Relaxed structures from a DFT study of these cases:
- interstitial Ar in TiAl3 (I4/mmm); Ar takes a site of Al and pushes that atom out
- a neutral Al vacancy in TiAl3 (I4/mmm); the lowest of the inequivalent Al sites
- Ar trapped at a vacancy of Al in TiAl3 (I4/mmm); the lowest of the inequivalent Al sites
- a neutral Ti vacancy in TiAl3 (I4/mmm)
- Ar trapped at a vacancy of Ti in TiAl3 (I4/mmm)
- Ar migration by the interstitial mechanism in TiAl3 (I4/mmm); at rest Ar takes a site of Al and pushes that atom out

They can include metastable forms, forms that only their symmetry keeps from distorting, and reference structures, such as a clean host or a free molecule. Many lattices were held, and may come from another functional. Learned potentials proposed many of the starting structures, and made any amorphous part.

A supercell (81 Al, 1 Ar and 27 Ti atoms), relaxed in r2SCAN:
109
Lattice="-11.4657 0 0 0 11.4657 0 5.7329 -5.7329 -12.8346" pbc="T T T"
Al -3.807 -3.816 -12.788
Al -0.014 -3.816 -12.788
Ti -1.911 -1.908 -12.831
Ti 1.94 -1.841 -12.804
Ti 5.703 -1.84 -12.805
Al -3.807 0.015 -12.826
Al -0.015 0.015 -12.826
Ti -1.912 1.923 -12.829
Ti 1.989 1.856 -12.833
Al -3.84 3.803 -12.822
Al 0.018 3.804 -12.821
Ti -1.911 5.705 -12.817
Al 3.822 -3.848 -12.678
Al 3.822 0.014 -11.763
Al -5.685 -3.842 -10.668
Al -1.911 -3.837 -10.688
Al 1.862 -3.842 -10.668
Al -3.783 -1.941 -10.683
Al -0.039 -1.942 -10.683
Al -1.911 0.006 -10.693
Al -3.796 1.95 -10.688
Al -0.025 1.95 -10.687
Al -1.911 3.833 -10.691
Al -5.695 3.853 -10.688
Al 1.873 3.853 -10.687
Al -3.806 5.728 -10.692
Al -0.016 5.728 -10.692
Al 3.822 5.724 -10.676
Al -5.528 -0.003 -10.566
Al 1.706 -0.004 -10.565
Al 3.822 2.127 -10.563
Al 3.821 -2.09 -10.534
Al -1.911 -1.921 -8.552
Ti 3.821 0.001 -8.599
Al -1.911 1.917 -8.567
Al -5.724 5.738 -8.557
Al -1.911 5.739 -8.558
Al 1.902 5.738 -8.557
Ti -3.812 7.634 -8.552
Ti -0.011 7.634 -8.552
Al -5.713 -1.927 -8.507
Al 1.891 -1.927 -8.507
Ti -3.804 -0.002 -8.543
Ti -0.018 -0.001 -8.543
Al -5.716 1.927 -8.53
Al 1.894 1.927 -8.529
Ti -7.644 3.843 -8.542
Ti -3.808 3.835 -8.543
Ti -0.014 3.835 -8.543
Ti -7.644 7.631 -8.537
Al -3.826 1.875 -6.452
Al 0.004 1.875 -6.451
Al -5.774 3.825 -6.458
Al 1.952 3.825 -6.457
Al -7.644 -1.905 -6.428
Al -3.827 -1.916 -6.426
Al 0.005 -1.916 -6.426
Al -5.741 -0.006 -6.426
Al -1.911 -0.03 -6.443
Al 1.918 -0.005 -6.426
Al -7.644 1.897 -6.423
Al -1.911 3.824 -6.432
Al -7.644 5.749 -6.426
Al -3.83 5.771 -6.448
Al 0.007 5.771 -6.447
Al -5.742 7.652 -6.424
Al -1.911 7.652 -6.425
Al 1.92 7.652 -6.424
Al -3.931 3.831 -4.545
Al 0.109 3.83 -4.542
Ti -1.912 1.84 -4.365
Ti -9.534 -1.902 -4.293
Ti -5.754 -1.903 -4.293
Ti -1.911 -1.904 -4.305
Al -7.644 -0.005 -4.304
Al -3.836 -0.015 -4.313
Al 0.014 -0.015 -4.312
Ti -9.548 1.891 -4.281
Ti -5.74 1.89 -4.281
Al -7.644 3.807 -4.271
Ti -9.512 5.752 -4.311
Ti -5.774 5.751 -4.311
Al -7.643 7.661 -4.295
Al -3.847 7.667 -4.327
Al 0.024 7.666 -4.327
Ti -1.911 5.757 -4.246
Ar -1.915 3.337 -2.519
Al -4.091 5.8 -2.265
Al 0.269 5.799 -2.265
Al -1.91 7.853 -2.248
Al -3.858 9.592 -2.152
Al 0.036 9.592 -2.153
Al -9.467 -0.066 -2.135
Al -5.822 -0.067 -2.134
Al -1.912 -0.009 -2.15
Al -4.031 1.729 -2.12
Al 0.206 1.732 -2.12
Al -7.644 1.91 -2.122
Al -9.555 3.785 -2.146
Al -5.732 3.785 -2.146
Al -7.643 5.731 -2.135
Al -9.515 7.701 -2.139
Al -5.773 7.701 -2.138
Al -7.644 9.537 -2.131
Al -1.911 5.628 -1.239
Ti -11.452 0.015 -0.003
Ti -3.835 0.014 -0.002
Ti -0.078 7.589 0.001
Al -1.911 9.584 -0.009

A supercell (81 Al, 1 Ar and 27 Ti atoms), relaxed in r2SCAN:
109
Lattice="-11.4657 0 0 0 11.4657 0 5.7329 -5.7329 -12.8346" pbc="T T T"
Al -3.831 -3.791 -12.752
Al 0.023 -3.797 -12.791
Al 3.811 -3.799 -12.793
Ti -1.903 -1.882 -12.809
Ti 1.92 -1.89 -12.825
Ti 5.721 -1.888 -12.812
Al -3.828 0 -12.821
Al 0.014 0 -12.817
Al 3.82 0 -12.825
Ti -1.902 1.882 -12.809
Ti 1.919 1.89 -12.825
Ti 5.721 1.889 -12.812
Al -3.831 3.79 -12.751
Al 0.023 3.797 -12.791
Al 3.811 3.799 -12.794
Ti 1.925 5.732 -12.798
Ti 5.702 5.732 -12.81
Al -5.734 -3.822 -10.691
Al -1.908 -3.825 -10.698
Al 1.912 -3.823 -10.696
Al -3.821 -1.91 -10.694
Al 0 -1.911 -10.698
Al 3.825 -1.907 -10.692
Al -5.734 0 -10.691
Al -1.911 0 -10.697
Al 1.915 0 -10.695
Al -3.821 1.91 -10.694
Al -0.001 1.911 -10.699
Al 3.825 1.907 -10.692
Al -5.733 3.822 -10.692
Al -1.908 3.826 -10.698
Al 1.912 3.823 -10.696
Al -3.818 5.733 -10.695
Al -0.001 5.733 -10.699
Al 3.822 5.733 -10.693
Al -5.71 -1.936 -8.599
Al -1.922 -1.934 -8.596
Al 1.902 -1.943 -8.639
Ti -3.808 0 -8.592
Ti -0.03 0 -8.58
Al -5.71 1.936 -8.599
Al -1.922 1.934 -8.596
Al 1.902 1.942 -8.638
Ti -3.813 3.843 -8.565
Ti -0.012 3.845 -8.578
Ti 3.83 3.851 -8.581
Al -5.719 5.733 -8.572
Al -1.913 5.733 -8.565
Al 1.906 5.733 -8.569
Ti -3.813 7.622 -8.565
Ti -0.012 7.621 -8.577
Ti 3.831 7.614 -8.581
Ti -7.628 0 -8.526
Al 1.751 -0.001 -6.681
Al -7.636 -2.139 -6.566
Al -5.502 0.001 -6.555
Al -7.635 2.139 -6.565
Al -0.025 -2.001 -6.534
Al -1.981 0 -6.522
Al -0.025 2 -6.534
Al -3.8 -1.969 -6.429
Al -3.799 1.969 -6.43
Al -1.916 3.846 -6.417
Al -5.69 3.86 -6.426
Al 1.883 3.864 -6.432
Al -7.639 5.733 -6.423
Al -3.805 5.732 -6.414
Al -0.012 5.733 -6.414
Al -5.691 7.606 -6.426
Al -1.916 7.619 -6.416
Al 1.883 7.601 -6.433
Al -7.66 0 -5.433
Ti -9.433 -1.86 -4.277
Ti -5.809 -1.83 -4.278
Al -3.783 0 -4.277
Ar 0.024 0 -4.278
Ti -5.807 1.831 -4.278
Ti -9.438 1.856 -4.277
Ti -1.926 1.934 -4.277
Al -3.846 3.822 -4.277
Al 0.027 3.773 -4.277
Al -7.624 3.853 -4.277
Ti -5.723 5.732 -4.277
Ti -1.893 5.732 -4.277
Ti 1.9 5.733 -4.277
Al -7.623 7.611 -4.277
Al -3.846 7.644 -4.278
Al 0.027 7.693 -4.278
Ti -1.924 9.533 -4.278
Al -7.66 0 -3.123
Al -3.799 1.968 -2.125
Al -1.916 3.846 -2.137
Al -9.583 3.864 -2.122
Al -5.691 3.86 -2.129
Al -7.639 5.732 -2.132
Al -3.805 5.733 -2.141
Al -0.012 5.733 -2.141
Al -9.583 7.601 -2.122
Al -5.691 7.606 -2.129
Al -1.916 7.619 -2.138
Al -3.8 9.497 -2.126
Al -5.502 0 -2
Al -1.981 0 -2.033
Al -0.026 2 -2.021
Al -7.636 2.138 -1.99
Al -7.637 9.327 -1.99
Al -0.026 9.465 -2.022
Al -9.715 -0.001 -1.874
Ti -7.628 0 -0.029

A supercell (81 Al, 1 Ar and 27 Ti atoms), relaxed in r2SCAN:
109
Lattice="-11.4657 0 0 0 11.4657 0 5.7329 -5.7329 -12.8346" pbc="T T T"
Al -3.826 -3.8 -12.786
Al 0.024 -3.813 -12.823
Ti -5.695 -1.851 -12.813
Ti -1.89 -1.903 -12.822
Ti 1.891 -1.891 -12.831
Al -3.783 0.022 -12.812
Al -0.009 0.009 -12.815
Al 3.813 -0.024 -12.823
Ti -5.738 1.886 -12.808
Ti -1.893 1.893 -12.823
Ti 1.902 1.89 -12.823
Al -3.777 3.777 -12.791
Al -0.022 3.783 -12.812
Al 3.799 3.826 -12.786
Ti -1.886 5.738 -12.808
Ti 1.849 5.695 -12.813
Al -1.908 -3.822 -10.69
Al -3.808 -1.897 -10.684
Al -0.006 -1.9 -10.682
Al -5.717 0.012 -10.685
Al -1.903 0.002 -10.682
Al 1.9 0.005 -10.682
Al -3.815 1.909 -10.687
Al -0.002 1.903 -10.682
Al 3.822 1.908 -10.69
Al -5.719 3.81 -10.691
Al -1.909 3.815 -10.687
Al 1.897 3.807 -10.685
Al -3.811 5.718 -10.691
Al -0.013 5.717 -10.685
Al -5.668 -3.824 -10.607
Al 1.851 -3.827 -10.602
Al 3.827 -1.851 -10.601
Al 3.824 5.669 -10.607
Al -1.929 -1.926 -8.596
Al 1.921 -1.921 -8.571
Ti -7.624 0.01 -8.56
Ti -3.835 0.006 -8.569
Al -5.728 1.921 -8.567
Al -1.929 1.929 -8.589
Al 1.926 1.929 -8.596
Ti -7.632 3.823 -8.55
Ti -3.826 3.826 -8.557
Ti -0.007 3.835 -8.569
Al -1.922 5.728 -8.567
Ti -7.631 7.631 -8.58
Ti -0.01 7.624 -8.56
Al -5.723 -1.913 -8.541
Ti -0.006 0.006 -8.506
Al -5.723 5.722 -8.543
Al 1.913 5.723 -8.541
Ti -3.823 7.631 -8.55
Al -0.002 -2.115 -6.545
Al -2.112 0 -6.548
Al 2.114 0.002 -6.545
Al 0 2.112 -6.548
Al -7.618 -1.947 -6.425
Al -3.852 -1.949 -6.424
Al -5.742 0 -6.424
Al -7.617 1.95 -6.424
Al -3.853 1.948 -6.426
Al -5.734 3.837 -6.416
Al -1.948 3.853 -6.426
Al 1.948 3.852 -6.425
Al -7.63 5.734 -6.418
Al -3.837 5.734 -6.416
Al 0 5.742 -6.424
Al -5.735 7.63 -6.418
Al -1.95 7.617 -6.424
Al 1.947 7.618 -6.425
Al 0.001 -0.001 -5.349
Ti -1.848 -1.849 -4.279
Ti 1.836 -1.837 -4.269
Al -7.636 -0.004 -4.278
Al -3.859 -0.011 -4.341
Ti 1.849 1.848 -4.279
Ti -5.748 1.916 -4.294
Al -7.655 3.817 -4.289
Al -3.82 3.82 -4.314
Al 0.011 3.859 -4.342
Ti -9.537 5.748 -4.286
Ti -5.74 5.74 -4.284
Ti -1.917 5.748 -4.294
Al 0.004 7.636 -4.278
Al -7.662 7.662 -4.295
Al -3.817 7.655 -4.288
Ti -5.748 9.537 -4.286
Ti -1.844 1.844 -4.249
Al -0.031 0.031 -3.024
Al -3.917 1.948 -2.241
Al -1.948 3.917 -2.242
Al -2.256 -0.127 -2.114
Al -5.744 -0.018 -2.146
Al -7.605 1.955 -2.132
Al 0.128 2.256 -2.115
Al -5.741 3.849 -2.15
Al -9.448 3.913 -2.136
Al -3.849 5.741 -2.15
Al 0.017 5.743 -2.146
Al -7.611 5.75 -2.146
Al -9.504 7.609 -2.134
Al -5.751 7.611 -2.146
Al -1.955 7.605 -2.132
Al -3.913 9.448 -2.136
Al -7.609 9.503 -2.134
Al -9.307 -0.008 -2.006
Al 0.008 9.306 -2.006
Ti -11.416 11.416 -0.055
Ar -1.917 1.922 -0.016

A supercell (80 Al, 1 Ar and 27 Ti atoms), relaxed in r2SCAN:
108
Lattice="-11.4657 0 0 0 11.4657 0 5.7329 -5.7329 -12.8346" pbc="T T T"
Al -1.91 -3.822 -10.693
Al -3.811 -1.898 -10.688
Al -0.01 -1.898 -10.687
Al -5.719 0.01 -10.688
Al -1.91 0.003 -10.694
Al 1.899 0.01 -10.687
Al -3.818 1.911 -10.694
Al -0.002 1.911 -10.694
Al 3.822 1.911 -10.694
Al -5.719 3.811 -10.688
Al -1.91 3.819 -10.694
Al 1.898 3.812 -10.688
Al -3.811 5.72 -10.688
Al -0.01 5.72 -10.688
Al -5.668 -3.821 -10.589
Al 1.844 -3.822 -10.582
Al 3.822 -1.845 -10.585
Al 3.823 5.666 -10.586
Ti 3.822 -3.822 -8.561
Al -1.911 -1.906 -8.555
Ti -3.814 0.007 -8.554
Ti -0.006 0.007 -8.554
Al -5.727 1.911 -8.555
Al -1.91 1.911 -8.551
Al 1.907 1.911 -8.554
Ti -3.814 3.815 -8.554
Ti -0.007 3.815 -8.554
Al -1.91 5.727 -8.555
Al -5.721 -1.901 -8.522
Al 1.901 -1.9 -8.52
Ti -7.643 0.011 -8.541
Ti -7.643 3.811 -8.542
Al -5.721 5.722 -8.522
Al 1.9 5.722 -8.52
Ti -3.811 7.644 -8.542
Ti -0.011 7.644 -8.541
Al -7.643 -1.911 -6.416
Al -3.821 -1.912 -6.417
Al 0 -1.911 -6.416
Al -5.733 0 -6.417
Al -1.91 0 -6.418
Al 1.912 0.001 -6.416
Al -7.643 1.911 -6.417
Al -3.821 1.911 -6.418
Al 0.001 1.911 -6.418
Al -5.733 3.821 -6.417
Al -1.91 3.822 -6.418
Al 1.912 3.821 -6.416
Al -7.643 5.732 -6.416
Al -3.82 5.733 -6.417
Al 0 5.733 -6.416
Al -5.732 7.644 -6.416
Al -1.91 7.644 -6.417
Al 1.911 7.644 -6.415
Al -7.643 -0.006 -4.279
Al -3.832 -0.011 -4.313
Al 0.012 -0.011 -4.311
Ti -9.543 1.911 -4.291
Ti -5.743 1.911 -4.293
Ti -1.911 1.911 -4.272
Al -7.643 3.827 -4.279
Al -3.832 3.833 -4.313
Al 0.011 3.832 -4.311
Ti -9.547 5.739 -4.279
Ti -5.739 5.74 -4.279
Ti -1.91 5.744 -4.292
Al -7.643 7.644 -4.283
Al -3.826 7.644 -4.279
Al 0.006 7.644 -4.279
Ti -9.547 9.547 -4.279
Ti -5.739 9.547 -4.279
Ti -1.91 9.544 -4.292
Al -3.889 1.911 -2.252
Al -1.911 -0.066 -2.248
Al 0.065 1.911 -2.245
Al -1.91 3.888 -2.248
Al -9.544 -0.013 -2.146
Al -5.743 -0.013 -2.145
Al -7.643 1.911 -2.14
Al -9.544 3.835 -2.145
Al -5.742 3.835 -2.146
Al -7.643 5.736 -2.139
Al -3.834 5.743 -2.146
Al 0.014 5.743 -2.145
Al -9.551 7.644 -2.139
Al -5.735 7.644 -2.139
Al -1.91 7.644 -2.14
Al -3.834 9.544 -2.145
Al 0.014 9.544 -2.146
Al -7.643 9.552 -2.139
Ti -7.644 0.008 0.001
Al -9.575 1.911 0.001
Al -5.713 1.911 0.001
Ar -1.93 1.912 -0.001
Ti -11.454 3.833 0.001
Ti -7.643 3.814 0.001
Ti -3.832 3.832 0
Al -9.541 5.746 0
Al -5.745 5.745 0
Al -1.91 5.713 0.001
Ti -7.642 7.644 0.001
Ti -3.814 7.643 0.001
Ti -0.008 7.644 0.001
Al -9.541 9.541 0
Al -5.745 9.542 0
Al -1.911 9.576 0.001
Ti -11.453 11.454 0.001
Ti -3.831 11.457 0.001

A supercell (81 Al, 1 Ar and 26 Ti atoms), relaxed in r2SCAN:
108
Lattice="-11.4657 0 0 0 11.4657 0 5.7329 -5.7329 -12.8346" pbc="T T T"
Al -3.776 -3.777 -12.798
Al 0 -3.809 -12.819
Al 3.775 -3.775 -12.797
Ti -1.878 -1.879 -12.825
Ti 1.879 -1.879 -12.825
Al -3.808 -0.001 -12.819
Al 0 -0.001 -12.814
Al 3.809 0 -12.818
Ti -1.878 1.878 -12.826
Ti 1.878 1.877 -12.825
Al -3.773 3.773 -12.797
Al 0.001 3.808 -12.819
Al 3.774 3.774 -12.795
Al -5.732 -3.773 -10.71
Al -1.895 -3.805 -10.686
Al 1.894 -3.805 -10.686
Al -3.804 -1.895 -10.686
Al 0 -1.904 -10.672
Al 3.805 -1.895 -10.686
Al -5.732 0 -10.69
Al -1.903 -0.001 -10.672
Al 1.903 0 -10.672
Al -3.804 1.894 -10.686
Al 0.001 1.903 -10.672
Al 3.804 1.894 -10.685
Al -5.733 3.771 -10.71
Al -1.894 3.804 -10.686
Al 1.894 3.804 -10.685
Al -3.772 5.732 -10.71
Al 0 5.733 -10.69
Al 3.772 5.732 -10.71
Ti -3.821 -3.822 -8.566
Ti 3.822 -3.822 -8.567
Al -5.732 -1.91 -8.576
Al -5.733 1.909 -8.575
Ti -3.821 3.821 -8.567
Ti 3.822 3.821 -8.566
Al -5.732 5.732 -8.636
Al -1.909 5.733 -8.575
Al 1.91 5.732 -8.575
Al -1.908 -1.909 -8.543
Al 1.908 -1.908 -8.543
Ti -7.647 -0.001 -8.544
Ti -3.818 0 -8.544
Ti 0 0 -8.524
Al -1.907 1.907 -8.543
Al 1.909 1.908 -8.542
Ti -0.001 3.818 -8.544
Ti 0 7.647 -8.544
Al -7.64 -1.912 -6.421
Al -3.825 -1.913 -6.421
Al 0 -1.901 -6.4
Al -5.733 0 -6.438
Al -1.9 -0.001 -6.4
Al 1.901 0 -6.4
Al -7.64 1.912 -6.421
Al -3.825 1.912 -6.421
Al 0 1.9 -6.4
Al -5.732 3.827 -6.433
Al -1.912 3.825 -6.421
Al 1.913 3.825 -6.421
Al -7.638 5.732 -6.433
Al -3.827 5.732 -6.433
Al 0 5.732 -6.438
Al -5.733 7.638 -6.433
Al -1.912 7.64 -6.421
Al 1.912 7.639 -6.421
Al -7.604 0 -4.348
Al -3.861 -0.001 -4.349
Ti -5.731 1.93 -4.295
Al -7.638 3.827 -4.298
Al -3.828 3.828 -4.298
Al 0.001 3.861 -4.348
Ti -9.535 5.733 -4.295
Ti -5.732 5.732 -4.303
Ti -1.93 5.731 -4.295
Al -7.637 7.637 -4.298
Al -3.826 7.638 -4.298
Al 0 7.603 -4.349
Ti -5.733 9.535 -4.295
Al 0 0 -4.189
Ti -9.557 1.908 -4.242
Ti -1.909 1.909 -4.242
Ti -9.556 9.556 -4.242
Ti -1.908 9.556 -4.242
Al -9.29 0.001 -2.241
Al -5.732 0 -2.155
Al -2.176 0 -2.243
Al 0.002 2.175 -2.241
Al -5.732 3.848 -2.151
Al -7.617 5.732 -2.151
Al -3.848 5.732 -2.151
Al 0 5.733 -2.155
Al -5.733 7.617 -2.151
Al 0 9.288 -2.243
Al -7.596 1.968 -2.125
Al -3.869 1.967 -2.124
Al -9.497 3.869 -2.125
Al -1.966 3.868 -2.124
Al -9.498 7.596 -2.125
Al -1.967 7.596 -2.124
Al -7.596 9.498 -2.125
Al -3.869 9.497 -2.124
Ar -0.003 -0.005 -0.641
Ti -7.612 0 -0.001
Ti -3.854 -0.001 -0.001
Ti 0.001 3.853 -0.001
Ti 0 7.611 -0.001
